We ran optB88-vdW on rev-vdW-DF2 geometries on an ordered monolayer of the phosphonic acid C18H39O3P (R-PO(OH)2 → RPO3H* + H*, R = octadecyl, H* on a surface anion) on bare monoclinic WO3(001) (3.69 molecules per nm², 2 per cell) (remark: this kind of calculation missed its lab check; such changes were mostly too negative; protons moved, so the layer isn't quite the equation's product) and found that its Φ_coated − Φ_uncoated (step in E_vac at zero band bending) is -2.00 eV.
When an ordered monolayer of the amine C10H6F17N (R-NH2 → RNH2*, R = 1H,1H,2H,2H-perfluorodecyl) on clean alpha-Al2O3 (0001) (1-molecule cell, 2.56 molecules/nm²) is calculated with rev-vdW-DF2 (remark: this kind of calculation missed its lab check; such changes were mostly too negative), the Φ_coated − Φ_uncoated (step in E_vac at zero band bending) is -2.03 eV.
When an ordered monolayer of the thiol C12H26S (R-SH → RS* + H*, R = dodecyl, H* on a surface anion) on bare wurtzite ZnO(10-10) (2-molecule cell, 3.98 molecules/nm²) is calculated with r²SCAN+rVV10 on rev-vdW-DF2 geometries (remark: this kind of calculation missed its lab check; such changes were mostly too negative), the Φ_coated − Φ_uncoated (step in E_vac at zero band bending) is -0.64 eV.
We ran rev-vdW-DF2 on an ordered monolayer of the carboxylic acid C11H5F17O2 (R-COOH → RCOO* + H*, R = 1H,1H,2H,2H-perfluorodecyl, H* on a surface anion) on bare (001) surface of the monoclinic polymorph of HfO2 (2-molecule cell, 2.53 molecules/nm²) (remark: this kind of calculation missed its lab check; such changes were mostly too negative; includes a rearrangement of the surface) and found that its Φ_coated − Φ_uncoated (step in E_vac at zero band bending) is -0.97 eV.
We ran rev-vdW-DF2 on an ordered monolayer of the thiol C18H38S (R-SH → RS* + ½ H2, R = octadecyl) on unmodified TiN (100) surface (1-molecule cell, 3.74 molecules/nm²) (remark: this kind of calculation missed its lab check; such changes were mostly too negative) and found that its change in work function after coating (Δφ) is 1.33 eV.
We ran r²SCAN+rVV10 on rev-vdW-DF2 geometries on an ordered monolayer of the aminosilane C16H37NSi (O-H* + R-SiMe2(NMe2) → O-SiMe2R* + HNMe2, R = dodecyl) on hydroxylated (0001) surface of α-quartz SiO2 (geminal silanols, 9.7 OH/nm²) (2-molecule cell, 1.95 molecules/nm²) (remark: this kind of calculation missed its lab check; such changes were mostly too negative) and found that its Φ_coated − Φ_uncoated (step in E_vac at zero band bending) is -0.88 eV.
We ran BEEF-vdW on rev-vdW-DF2 geometries on an ordered monolayer of the sulfonic acid C4H10O3S (R-SO3H → RSO3* + ½ H2, R = butyl) on bare (111)-oriented copper surface (1-molecule cell, 3.64 molecules/nm²) (remark: this kind of calculation missed its lab check; such changes were mostly too negative) and found that its change in work function after coating (Δφ) is 0.15 eV.
When an ordered monolayer of the thiol C6H6S (R-SH → RS* + ½ H2, R = phenyl) on bare (0001)-oriented ruthenium surface (2-molecule cell, 4.54 molecules/nm²) is calculated with rev-vdW-DF2 (remark: this kind of calculation missed its lab check; such changes were mostly too negative), the change in work function after coating (Δφ) is -2.22 eV.
When an ordered monolayer of the alcohol C12H26O (R-OH → RO* + ½ H2, R = dodecyl) on bare (110)-oriented molybdenum surface (2-molecule cell, 4.09 molecules/nm²) is calculated with rev-vdW-DF2 (remark: this kind of calculation missed its lab check; such changes were mostly too negative), the change in work function after coating (Δφ) is -1.98 eV.
We ran r²SCAN+rVV10 on rev-vdW-DF2 geometries on an ordered monolayer of the sulfonic acid C10H5F17O3S (R-SO3H → RSO3* + H*, R = 1H,1H,2H,2H-perfluorodecyl, H* on a surface anion) on unmodified Cu2O (111) surface (1-molecule cell, 3.23 molecules/nm²) (remark: this kind of calculation missed its lab check; such changes were mostly too negative; a non-stoichiometric surface may be more stable; includes a rearrangement of the surface) and found that its Φ_coated − Φ_uncoated (step in E_vac at zero band bending) is 0.42 eV.
When an ordered monolayer of the carboxylic acid C5H10O2 (R-COOH → RCOO* + H*, R = butyl, H* on a surface anion) on bare monoclinic ZrO2(-111) (4.51 molecules per nm², 2 per cell) is calculated with r²SCAN+rVV10 on rev-vdW-DF2 geometries (remark: this kind of calculation missed its lab check; such changes were mostly too negative), the Φ_coated − Φ_uncoated (step in E_vac at zero band bending) is -0.92 eV.
We ran r²SCAN+rVV10 on rev-vdW-DF2 geometries on an ordered monolayer of the thiol C11H22S (R-SH → RS* + ½ H2, R = undec-10-enyl) on bare (110)-oriented tungsten surface (1-molecule cell, 3.54 molecules/nm²) (remark: this kind of calculation missed its lab check; such changes were mostly too negative) and found that its change in work function after coating (Δφ) is -1.65 eV.
We ran rev-vdW-DF2 on an ordered monolayer of the thiol C12H26S (R-SH → RS* + H*, R = dodecyl, H* on a surface anion) on pristine (101) face of TiO2 in the anatase structure (1-molecule cell, 2.58 molecules/nm²) (remark: this kind of calculation missed its lab check; such changes were mostly too negative; protons moved, so the layer isn't quite the equation's product) and found that its Φ_coated − Φ_uncoated (step in E_vac at zero band bending) is -1.25 eV.
When an ordered monolayer of the thiol C6H5F9S (R-SH → RS* + ½ H2, R = 1H,1H,2H,2H-perfluorohexyl) on bare (111)-oriented silver surface (1-molecule cell, 2.32 molecules/nm²) is calculated with BEEF-vdW on rev-vdW-DF2 geometries (remark: this kind of calculation missed its lab check; without the metal adatoms that real thiolates bind; such changes were mostly too negative), the change in work function after coating (Δφ) is 0.39 eV.
When an ordered monolayer of the thiol C4H10S (R-SH → RS* + ½ H2, R = butyl) on bare (111)-oriented iridium surface (1-molecule cell, 3.93 molecules/nm²) is calculated with rev-vdW-DF2 (remark: this kind of calculation missed its lab check; such changes were mostly too negative), the change in work function after coating (Δφ) is -1.99 eV.
We ran r²SCAN+rVV10 on rev-vdW-DF2 geometries on an ordered monolayer of the alkene C20H40 (Si-H* + R-CH=CH2 → Si-CH2CH2R*, R = octadecyl) on Si(111) with every atop Si site capped by one H atom (2-molecule cell, 3.13 molecules/nm²) (remark: this kind of calculation missed its lab check; such changes were mostly too negative) and found that its Φ_coated − Φ_uncoated (step in E_vac at zero band bending) is -0.68 eV.
When an ordered monolayer of the thiol C11H24OS (R-SH → RS* + ½ H2, R = 11-hydroxyundecyl) on bare (0001)-oriented cobalt surface (2-molecule cell, 5.44 molecules/nm²) is calculated with optB88-vdW on rev-vdW-DF2 geometries (remark: this kind of calculation missed its lab check; such changes were mostly too negative; noisy by about 0.05 eV), the change in work function after coating (Δφ) is -1.92 eV.
When an ordered monolayer of the silanetriol C11H26O4Si (O-H* + R-Si(OH)3 → O-Si(OH)2R* + H2O, R = 11-hydroxyundecyl) on (0001)-oriented β-Si3N4 functionalized with OH (6.0 nm⁻²) and NH (6.0 nm⁻²) (2-molecule cell, 4 molecules/nm²) is calculated with optB88-vdW on rev-vdW-DF2 geometries (remark: this kind of calculation missed its lab check; such changes were mostly too negative; the silanes aren't cross-linked), the Φ_coated − Φ_uncoated (step in E_vac at zero band bending) is -1.02 eV.